{"compound": "aqueous-phase [SiO(C6H5O)(OH)2]−", "system": "tetrahedral, singlet, ligand bound by 1 phenolic O; ligand, in any protonation state: phenolate", "method": "ωB97M-V/SMD//B3LYP-D4 with no outer waters", "intrinsic atomic orbital charge on Si [e]": 1.86, "intrinsic atomic orbital charge on the phenolate ligand [e]": -0.58, "mean intrinsic atomic orbital charge per hydroxide ligand [e]": -0.53, "intrinsic atomic orbital charge on the oxo ligand [e]": -1.23, "intrinsic atomic orbital charge on the most positive H [e]": 0.412}